Computed values

## gas-phase protolysis WH2Cp2 + HBr → WH2CpBr + CpH
PW6B95-D3(BJ) on a saddle from the learned potential OrbMol-v2 results
remark: not checked against measurements; DFT didn't confirm this saddle
electronic energy of the singlet transition state relative to the separated reactants: 115.4 kJ/mol

## reaction TiF4* → TiF3* + F* on Al-terminated γ-TiAl(110) precovered with 6.6 C2H5 per nm², supercell area of 1.37 nm²
optB88-vdW//rev-vdW-DF2 results
remark: the same calculation in rev-vdW-DF2 missed its lab check on clean surfaces' barriers; the surface itself rearranges; the layer rearranges into a higher form than its reference, and a lower one may exist; may include a further rebuilding of the surface; any barrier to entering the layer is left out
saddle-point energy with respect to the gaseous reactant: -0.04 eV

## protolytic elimination of CH4 from Ga(CH3)2Cl + HCl to form Ga(CH3)Cl2 in the gas phase
CCSD(T)//ωB97X-D3(BJ) results
remark: the same calculation in ωB97M-V missed its lab check on activation energies; its basis overbinds saddles with such heavy atoms, so the barrier is probably too low
ΔH‡ (298 K, singlet path, vs. separated reactants): 43.4 kJ/mol

## reaction Mo(N(CH3)2)4* → Mo(N(CH3)2)3* + N(CH3)2* on Mo/Si-terminated tetragonal MoSi2(110)
r2SCAN+rVV10//rev-vdW-DF2 results
remark: this method puts whole depositions too far uphill
reaction energy with each species adsorbed separately: -0.42 eV

## clean cobalt (0001) surface, reaction NH3 → NH2* + H* (dissociative adsorption), 0.84 nm² supercell
transition-state theory on r2SCAN+rVV10 results
remark: this method missed its lab check on barriers
log10 k_ads→TS (k in s⁻¹) at 400 °C: 5.7

## aqueous W-O scission with H3PO4 as the etching species (WO2(OH)-OWO2OH cluster for WO3), plus 4 explicit H2O, etchant conc. 1 M, route beginning with attachment of the incoming group to the metal
r2SCAN-D4/SMD//B3LYP-D4 results
remark: this method missed its lab check; the change with temperature is unreliable; B3LYP-D4 and ωB97M-V disagree, so the saddle may be misplaced; the metal has fewer neighbors than in many solids, so may react far more easily than its film; the metal may hold too few waters; ωB97M-V's barriers on metals are below measured ones; forms with a further bridge, which can be much lower, were left out
log10 of the pseudo-first-order Eyring rate constant per bond in s⁻¹ at 80 °C and 1 mol/L etchant: 5.8
log10 of the pseudo-first-order Eyring rate constant per bond in s⁻¹ at 160 °C and 1 mol/L etchant: 7.0

## RhAl [Pm-3m], interstitial He, another low site, He next to 1 Al, 1.05 Å from the nearest ideal Al site
r²SCAN results
energy quantum of the softest of the three localised helium vibrations with the host held fixed: 58 meV
He vibrational energy ħω (middle of three modes, frozen host lattice): 59 meV
ħω_max of the three He modes (fixed host): 124 meV

## InGaZnO4, recoiling O atom, layered, Ga/Zn-ordered structure, axes b < a < c, bonded to 2 Ga and 2 Zn, 182-atom cell at 0 K, kicked along [1 -0.3 -0.75], 42° from pointing at a bonded neighbour, on a line that passes 0.3 Å from the O atom 2.6 Å ahead, one trajectory after a recoil of 24.8 eV
r2SCAN molecular dynamics results
remark: may be off, as a trajectory didn't conserve energy well
recoil atom kinetic energy after 2.6 fs: 23.30 eV
recoil atom kinetic energy after 3.91 fs: 21.31 eV
recoil atom kinetic energy after 5.93 fs: 17.11 eV
recoil atom kinetic energy after 8.1 fs: 13.29 eV
recoil atom kinetic energy after 12.36 fs: 9.39 eV
recoil atom kinetic energy after 18.45 fs: 4.00 eV